Computed values

Within PBEsol (partly with r2SCAN force constants) + T-matrix and Boltzmann transport, As on the B site in zincblende BP in F-43m, no. 216 (q = +2, n_def = 1 × 10²⁰ cm⁻³, no scattering by free carriers) (remark: the same calculation in r2SCAN missed its lab check on dopants that give free carriers; from a small supercell, whose images affect the defect strongly) is found to have a phononic thermal conductivity kph at 200 K of 268 W/(m·K), a phononic thermal conductivity kph at 400 K of 129 W/(m·K) and a phononic thermal conductivity kph at 600 K of 90.8 W/(m·K).

Within r2SCAN + T-matrix and Boltzmann transport, V_O in wurtzite BeO in P6_3mc, no. 186 (charge state 0, defect concentration 1×10²⁰ cm⁻³, orientational average) (remark: this method missed its lab check; a lower structure may have been missed; this charge state may not be the stable one) is found to have a phononic thermal conductivity kph at 200 K of 376 W/(m·K), a phononic thermal conductivity kph at 400 K of 168 W/(m·K) and a phononic thermal conductivity kph at 600 K of 110 W/(m·K).

Within r2SCAN + T-matrix and Boltzmann transport, Mn on Si's site in 4H-SiC in P63mc (4H polytype, quasi-cubic (k) Si site, charge +1, 2 unpaired electrons, no free-carrier scattering, 1e20 defects/cm³, averaged over directions) (remark: this method missed its lab check on dopants that give free carriers; the defect's scattering is probably a little low; leaves out scattering by the defect's spin or reorientation) is found to have a phononic thermal conductivity kph at 200 K of 433 W/(m·K), a phononic thermal conductivity kph at 400 K of 167 W/(m·K) and a phononic thermal conductivity kph at 600 K of 109 W/(m·K).

Within r2SCAN + T-matrix and Boltzmann transport, Fe on the B site in c-BN (neutral defect with 5 unpaired electrons, concentration 1 × 10²⁰ cm⁻³) (remark: this method missed its lab check; leaves out scattering by the defect's spin or reorientation) is found to have a phononic thermal conductivity kph at 200 K of 537 W/(m·K), a phononic thermal conductivity kph at 400 K of 303 W/(m·K) and a phononic thermal conductivity kph at 600 K of 255 W/(m·K).